First-principles data

compound, symmetry, theory, result
TbAl3(BO3)4, R32, r2SCAN, elastic constant (C11) 417 GPa; elastic constant (C12) 214 GPa; elastic constant (C13) 100 GPa; elastic constant (C33) 274 GPa; elastic constant (C44) 75.3 GPa; elastic constant (C14) 25.5 GPa
Y3Sc2Rh3, "Cmcm, no. 63", r2SCAN, unscreened plasma energy of free electrons 2.13 eV; least unscreened plasma energy over polarisations 1.65 eV; lowest plasmon 11.18 eV; plasmonic quality −ε1/ε2 at 633 nm 0.01; sunlight absorbed by an opaque piece 44 %; daylight through a 10 nm film 28 %
ZrAgZnSn, "Pmmm, no. 47", r2SCAN, reflectance (450 nm) 50 %; reflectance (550 nm) 52 %; reflectance (633 nm) 49 %; reflectance (650 nm) 48 %
Lu2Te5O13, P-1, r2SCAN+rVV10 shifted to the HSE06 gap, refractive index at 589 nm (at 41° from c) 2.13; refractive index at 589 nm (at 22° from b) 2.16; refractive index at 589 nm (at 37° from a) 2.20
FrNa2F3, I4/mmm, HSE06, calculated band gap 7.31 eV
LaAu3, "Fm-3m, no. 225", r2SCAN, energy of formation -0.70 eV per atom
Ca3Fe2Re2O12, "P1, no. 1", r2SCAN+U, mean Bader basin volume (Ca) 11.2 Å³; mean Bader basin volume (Fe) 8.7 Å³; mean Bader basin volume (Re) 8.7 Å³; mean Bader basin volume (O) 13.1 Å³
ScRuH3, Cmc21, r2SCAN shifted to the HSE06 gap, calculated onset above band gap 0.16 eV; onset of direct absorption at 10 per μm 1.93 eV; direct absorption at 589 nm 14 per μm; efficiency of an ideal solar cell 0.5 μm thick by direct absorption 25.1 %
HoPdAl, Pnma, r2SCAN, elastic constant (C11) 147 GPa; elastic constant (C12) 74.5 GPa; elastic constant (C13) 85.8 GPa; elastic constant (C22) 168 GPa; elastic constant (C23) 89.8 GPa; elastic constant (C33) 151 GPa
C4H7ONICl, "P-1, no. 2", r2SCAN+rVV10 shifted to the HSE06 gap, refractive index at long wavelengths 1.79; electronic permittivity 3.21; refractive index at 589 nm 1.83; birefringence at long wavelengths 0.473; birefringence at 589 nm 0.535; Abbe number 25
Ba2PF, "P3m1, no. 156", r2SCAN+SOC, valence spin splitting 0.00 meV; valence spin splitting coefficient α 0.11 eV Å; conduction spin splitting 0.00 meV
BaC2S2O6F6, "C2/c, no. 15", r2SCAN+rVV10, electron mass (along b) 2.0 m_e; electron mass (at 6° from the normal to the ab plane) 2.2 m_e; electron mass (at 6° from a) 5.8 m_e